Within optB88-vdW//rev-vdW-DF2, the reaction AlHBr* → AlH* + Br* on Al-terminated Al3Ta(110) (remark: the same calculation in rev-vdW-DF2 missed its lab check) is found to have an activation barrier from the adsorbed reactant of 0.47 eV.
Within binary-encounter-Bethe (BEB) theory on Hartree-Fock orbitals with an ωB97M-V threshold, gaseous Si(nPr)F3 (name: trifluoro(propyl)silane) (remark: not checked against measurements) is found to have an electron-impact ionization rate coefficient (Maxwellian electrons, kT = 2 eV) of 7.5e-17 m³/s, an electron-impact ionization rate coefficient (Maxwellian electrons, kT = 3 eV) of 9.3e-16 m³/s, an electron-impact ionization rate coefficient (Maxwellian electrons, kT = 5 eV) of 8.7e-15 m³/s and an electron-impact ionization rate coefficient (Maxwellian electrons, kT = 10 eV) of 6.1e-14 m³/s.